First-principles data

Sn7Co3Mn6 (#166) by DFT (r2SCAN) -> shear modulus 55 GPa, Young's modulus 129 GPa